Computed values

Q: What does DFT-LDA give for Zr4AgZn (P4/mmm) (on the lattice of Ti4AgZn)?
A: The electronic DOS in a window of about ±0.2 eV centered on the Fermi energy is 0.730 states/eV per atom.

Task: estimate the LAK result for VW₂ (P3̄m1).
Answer: electronic DOS in a window of about ±0.2 eV centered on the Fermi energy 0.625 states/eV per atom and ⟨vF⟩ 4.929 10⁵ m/s

Q: What does r2SCAN-L give for TaPt₅ (Cmmm) (8 GPa)?
A: The electronic DOS in a window of about ±0.2 eV centered on the Fermi energy is 0.721 states/eV per atom.

Q: What does GGA-PBEsol give for BaAuCuGe₂ (I4̄m2)?
A: The electronic DOS in a window of about ±0.2 eV centered on the Fermi energy is 0.374 states/eV per atom, the directionally averaged bare plasma frequency is 5.124 eV, the ħω_p,ab is 4.763 eV, the Drude plasma energy ħω_p along the c axis is 5.779 eV, the direction-averaged ρλ is 14.75 10⁻¹⁶ Ω m² and the ρλ perpendicular to the c-axis is 16.20 10⁻¹⁶ Ω m².

Task: estimate the rVV10 result for HfMoNiSi2 (I-4m2) (on the lattice of HfCoNiSi2).
Answer: electronic DOS in a window of about ±0.2 eV centered on the Fermi energy 0.707 states/eV per atom

Task: estimate the DFT-LDA result for Mo2RhAg (Pmmm).
Answer: electronic DOS in a window of about ±0.2 eV centered on the Fermi energy 0.807 states/eV per atom and ⟨vF⟩ 3.873 10⁵ m/s

Task: estimate the r²SCAN result for In2AlGaSe4 (I-42m).
Answer: electronic DOS in a window of about ±0.2 eV centered on the Fermi energy 0.031 states/eV per atom

Q: What does r²SCAN give for NiSn (P63/mmc) (on the lattice of PtSn)?
A: The electronic DOS in a window of about ±0.2 eV centered on the Fermi energy is 0.670 states/eV per atom, the ⟨vF⟩ is 5.814 10⁵ m/s and the largest local magnetic moment (spin contribution) is 0.000 μB.

Task: estimate the HSE result for ZrPdCu (I4mm).
Answer: electronic DOS in a window of about ±0.2 eV centered on the Fermi energy 0.362 states/eV per atom and ⟨vF⟩ 5.477 10⁵ m/s

Q: What does GGA-PBEsol give for Ti4Cu (I4/mmm)?
A: The electronic DOS in a window of about ±0.2 eV centered on the Fermi energy is 1.107 states/eV per atom, the shear modulus (VRH average) is 48.89 GPa, the Hill Young's modulus EH is 129.5 GPa, the elastic tensor component C11 is 190.3 GPa, the elastic tensor component C12 is 65.51 GPa and the elastic tensor component C13 is 108.1 GPa.

Q: What does vdW-DF-cx give for SrLaRh₂N₂ (P4̄m2)?
A: The electronic DOS in a window of about ±0.2 eV centered on the Fermi energy is 0.356 states/eV per atom.

Task: estimate the GGA-PBEsol result for Ti₃Co₂Ir₃ (P6̄2m).
Answer: electronic DOS in a window of about ±0.2 eV centered on the Fermi energy 0.935 states/eV per atom